DFT results

Compound, System, Method, Remark, "Solute binding energy at the most stable site relative to a substitutional site in bulk RuAl, negative if bound [eV]"
substitutional Ti on the Ru site at the Σ3 (112)[11̄0] symmetric tilt grain boundary of CsCl-type RuAl, one solute per 0.87 nm² of boundary area, r2SCAN meta-GGA, not checked against measurements; the host has moments that may be an artifact, -0.82